Computed values

When Mn substituting for Si in chalcopyrite ZnSiP2 (I-42d) (1 in 10) is calculated with r²SCAN+rVV10, the total magnetization of the cell is 3 μ_B and the maximum local spin moment is 3.310 μ_B.
We ran r²SCAN+rVV10 on a chromium substitutional on silver (Cr_{Ag}) in AgNCO (#63) (1/8 substitution) and found that its total magnetization of the cell is 4.906 μ_B and its maximum local spin moment is 3.600 μ_B.
When the (010) surface of Ta2Pd (Fmmm) (12.8 Å film) is calculated with hybrid DFT (HSE06), the vacuum work function is 4.21 eV.
We ran HSE06+D3 on an isolated sheet of TaVMo2O11 (#160) (1-layer) (remark: doubtful) and found that its conduction band minimum below the vacuum level is 7.26 eV.
When a palladium substitutional on iridium (Pd_{Ir}) in IrCoNi2Al4 (#166) (1/4 substitution) is calculated with DFT (r2SCAN) (remark: doubtful: two programs disagree under PBEsol), the total magnetization of the cell is 6.989 μ_B.
We ran rVV10 on an isolated sheet of ErHCl (#166) (2-layer slab) and found that its cleaving energy is 0.28 J/m^2.
We ran hybrid DFT (HSE06) on ScInZnSe3 (#63) and found that its theoretical smallest direct gap is 2.061 eV.
When Pt3Si (C2/m) is calculated with DFT (r2SCAN), the V/N is 14.9 Å³ per atom.
When the (101) surface of Sn4SbAs2 (I-42m) (15.7 Å film) is calculated with hybrid DFT (HSE06), the vacuum work function is 4.29 eV.
When Sr3BiO6 (#148) is calculated with DFT (r2SCAN), the lattice constant a is 10.12 Å and the cell length c is 11.81 Å.
We ran DFT (PBEsol) on CaYCuTe3 (#11) and found that its V/N is 28.1 Å³ per atom.
When the (110) surface of Mg2RhAu (Fm-3m) (6.7 Å film) is calculated with hybrid DFT (HSE06), the vacuum work function is 4.23 eV.